Computed values

When Cl at the Σ3 (112) coherent twin (symmetric tilt about [1-10]) in bcc Mo (substitutional at Mo site, 8.22 solute atoms/nm²) is calculated with r2SCAN + Landauer transport (remark: this method missed its lab check on pure metals' clean boundaries; the solute changed the boundary's structure; may not be converged), the increase in resistance-area product over the clean boundary is 0.397 fΩ m², the RA product is 1.05 fΩ m², the electron reflection coefficient R (mean) is 55.7 % and the Landauer conductance per unit cross-sectional area is 0.5302 ×10¹⁵ S/m².
When the reaction cyclo[C(O)CCHCHCHCCH2CH2]* → CCHCHCHCCH2CH2CO* on Rh(211) is calculated with harmonic transition-state theory on RPBE//rev-vdW-DF2, the 200 °C forward rate constant, log10(k/s⁻¹) is 1.6, the 300 °C forward rate constant, log10(k/s⁻¹) is 3.6, the 400 °C forward rate constant, log10(k/s⁻¹) is 5.0 and the log10 of the reverse rate coefficient in s⁻¹ at 300 °C is -3.7.
We ran LC-ωPBE-D3(BJ)/SMD//B3LYP-D4 with no outer waters and a literature proton hydration energy on the ionization equilibrium [MoF6(OH)]⁻ ⇌ H⁺ + [MoOF6]²⁻ in water (remark: the same calculation in ωB97M-V/SMD missed its lab check; the method's mean absolute error on like measurements is 4.1 log units) and found that its dissociation constant (pKa, 25 °C) is -11.8.
When one additional O atom incorporated in an amorphous Ta50Si20N30 matrix (strongest binding site in one cell, Ta neighbor distances 2.04/2.12/2.13/2.16 Å) is calculated with r²SCAN (remark: a learned potential made the glass), the O Bader charge is -1.32 e, the estimated partial volume per O atom is 7.0 Å^3 and the Δr_max over all host atoms (found for Ta) is 0.20 Å.
When bis(ethylbenzene)molybdenum adsorbed on a full inhibitor layer of butylphosphonic acid (bound by BuPO3H2 + OH* → PC4H10O3* + H2O; 3.4 per nm²), less one molecule per cell, on OH-terminated amorphous SiO2 (4.1 OH nm⁻²) (A = 1.45 nm², P = 10 Pa) is calculated with transition-state theory on rev-vdW-DF2//r2SCAN+rVV10 (remark: not checked against measurements; a better pose may have been missed; one patch of a glass that a learned potential made; the slab has a lower form; with estimated vibrations), the common logarithm of the fraction of sites occupied by the intact molecule at equilibrium at 250 °C, disregarding reactions is -7.4.
When the reaction C11H19O2* + H* → Hthd at a full inhibitor layer of 2,2,6,6-tetramethyl-3,5-heptanedione (enol) (bound by Hthd + OH* → C11H19O2* + H2O; 1.7 per nm²) on amorphous HfO2 with 6.7 OH per nm² (1.19 nm² cell) is calculated with transition-state theory on rev-vdW-DF2//r2SCAN+rVV10 (remark: r2SCAN+rVV10 missed its lab check on layers' densities and losses; one patch of a glass that a learned potential made), the lg(r_net / s⁻¹) per site, competing pathways excluded, T = 150 °C is -1.4, the lg(r_net / s⁻¹) per site, competing pathways excluded, T = 250 °C is 1.8, the lg(r_net / s⁻¹) per site, competing pathways excluded, T = 350 °C is 3.6 and the lg(r_net / s⁻¹) per site, competing pathways excluded, T = 450 °C is 4.9.
We ran HSE06 on H_i near the HfO2/SiO2/Si0.5Ge0.5(001) interface (Si0.5Ge0.5 strained to Si) (6.7 Å into the Si0.5Ge0.5 from interface 1, the upper (001) face of Si0.5Ge0.5 against SiO2, bonded to 1 Ge + 1 Si at charge +1, bonded to 1 Si at charge -1) (remark: one site in one model; a metastable level; includes a wider rearrangement of the stack; its depth differs with its charge; this method missed its lab check; includes rebonding) and found that its defect transition level above the valence band of Si0.5Ge0.5 for charge +1 → 0, without lattice relaxation after the transition is 0.70 eV, its lattice relaxation energy following the vertical +1 → 0 transition is 0.13 eV, its defect transition level above the valence band of Si0.5Ge0.5 for charge 0 → +1, without lattice relaxation after the transition is 0.38 eV, its lattice relaxation energy following the vertical 0 → +1 transition is 0.18 eV and its mass-weighted displacement ΔQ between charge states +1 and 0 is 24.0 amu^½ Å.
When H_i near the interfaces of HfO2 with a SiO2 interlayer on Si(110) (1.7 Å into the amorphous SiO2 from interface 4, the lower (110) face of Si against SiO2, bonded to 1 O at charge +1, bonded to 2 Hf at charge -1) is calculated with r²SCAN (remark: one site in one model; one charge is only metastable; the H stays a proton, with its electrons on the stack's own atoms; a charge may be bound only by the small cell; its depth differs with its charge; the same calculation in HSE06 missed its lab check), the 0/-1 trap level above the silicon valence band edge is -0.06 eV.
When an O vacancy with added H near the interface of orthorhombic Hf0.5Zr0.5O2(100) on amorphous SiO2 (0.7 Å into the orthorhombic Hf0.5Zr0.5O2 from interface 1) is calculated with r²SCAN (remark: one site in one model; the passivant doesn't stay bonded at the defect; its depth differs with its charge; this method missed its lab check), the d(O-H), q = +3 is 0.979 Å, the harmonic-approximation O-H stretch wavenumber ν̃ at q = +3 is 3433 cm-1, the O-H stretching-mode wavenumber including anharmonicity, charge state +3 is 3152 cm-1, the harmonic ν̃(O–D) for defect charge +3 is 2500 cm-1 and the anharmonically corrected O-D stretch wavenumber for charge state +3 is 2352 cm-1.
When the initial uptake of Hf(NO3)4 after the inhibitor acetic acid (100 Pa; a full layer wherever it stays) on clean W(110) vs. a-Si3N4, σ(NH2) = 4.3 nm⁻², σ(NH) = 4.3 nm⁻² (P_prec = 10 Pa) is calculated with transition-state theory on rev-vdW-DF2//r2SCAN+rVV10 (no better than guessing on published processes) (remark: this method missed its lab check on sticking probabilities; first steps on ideal surfaces, not a film's selectivity; one patch of a glass that a learned potential made; the slab has a lower form; this approach missed its lab check on selectivity; uptake on Si3N4 is rough; uptake on W(110) is rough), the log10 of the uptake rate ratio of W(110) to Si3N4 at 150 °C is 15.2, the log10 of the uptake rate ratio of W(110) to Si3N4 at 250 °C is 12.5 and the log10 of the uptake rate ratio of W(110) to Si3N4 at 350 °C is 10.6.
We ran r2SCAN ΔSCF on r2SCAN+rVV10 geometries on an S atom (bonded to O of the surface; accepting 2 H bonds from O) of adsorbed atomic S on amorphous Al2O3 with a surface OH density of 7.2 nm⁻² (at a coverage of 0.90/nm²) (remark: its lab check passed, but had no case like this; one small patch, and a learned potential made the glass; the surface is metastable, as it has a lower form; at best metastable, as a reacted form is lower; less sure, as electrons probably drifted into a level that the hole pulls down) and found that its S 2p3/2 core-electron binding energy (CEBE) from the adsorbate-free substrate's vacuum level on a scale anchored to one measured line is 167.48 eV.
When a perovskite cell of 4 SrTiO3 units with 3 of its strontium atoms replaced by barium (lowest arrangement found, (001) film clamped to the lattice of LaNiO3, space group P4mm, pseudocubic axes a ≤ b) is calculated with r2SCAN+rVV10 (remark: not checked against measurements; for one orientation of the dopants; the cell is polar, so this may be a frozen ferroelectric's response; omits the quantum motion that keeps real SrTiO3 non-polar; includes local shifts around the defects), the ionic polarization calculated from formal charges is 43.5 μC cm⁻².